At the ωB97M-V//ωB97X-D3(BJ) level, gaseous SnMe3Br (name: bromotrimethyltin) shows a ΔE_relax (cation, neutral geometry → cation geometry) of -0.61 eV.